Simulation summary

1. pentatitanium trisilicide (Ti<sub>5</sub>Si<sub>3</sub>) in P6<sub>3</sub>/mcm, No. 193, substitutional tin impurity at the silicon site: PBEsol on r2SCAN geometries (remark: not checked against measurements) solution energy (against bulk Sn and bulk Si) 1.52 eV
2. TiSi2 in Fddd, interstitial Ge: RPBE on r2SCAN geometries (remark: not checked against measurements; it pushes an atom of Si off its site) solution energy (against bulk Ge) 2.65 eV
3. amorphous phase of GeS<sub>2</sub>, one H2 molecule, at one cell's lowest site, centred 3.12 Å from the nearest atom of the undisturbed glass, closest contact H to S 2.98 Å: PBE0-D3(BJ) on r2SCAN+rVV10 geometries (remark: not checked against measurements; a learned potential made the glass) solution energy (from the free gas, negative if bound) -0.15 eV
4. amorphous phase of Al<sub>2</sub>SiO<sub>5</sub>, one He atom, at one cell's lowest site, centred 2.62 Å from the nearest atom of the undisturbed glass, closest contact He to O 2.64 Å: r2SCAN on r2SCAN+rVV10 geometries (remark: not checked against measurements; a learned potential made the glass) solution energy (from the free gas, negative if bound) 0.07 eV
5. amorphous organosilicate dielectric (SiCOH) averaging 0.33 methyl groups per silicon atom (simulated as Si<sub>30</sub>C<sub>10</sub>O<sub>55</sub>H<sub>30</sub>), one CO molecule, at one cell's lowest site, centred 3.34 Å from the nearest atom of the undisturbed glass, closest contact C to H 2.93 Å: r2SCAN on r2SCAN+rVV10 geometries (remark: not checked against measurements; the glass is a bond-switching model) solution energy (from the free gas, negative if bound) -0.10 eV
6. TiAlN2 in I41/amd, interstitial Li, an ordered alloy: RPBE on r2SCAN geometries (remark: not checked against measurements) solution energy (against bulk Li) 4.29 eV
7. interstitial Ru in borosilicate glass at 4 B : 15 Si, charge +2, Fermi level at mid-gap, mean over cells' lowest sites: DD-PBE0 on r2SCAN geometries (remark: not checked against measurements; the glass is a bond-switching model) solution energy (against a free Ru atom) -0.35 eV
8. RuO2 in P42/mnm, H trapped at a vacancy of Ru, H next to 1 O, including the vacancy's formation, H taken from H2 gas, removed Ru referred to the pure element: RPBE on rescaled r2SCAN geometries (remark: not checked against measurements; run without spin, though r2SCAN would give the crystal moments) solution energy (without zero-point energy) 1.25 eV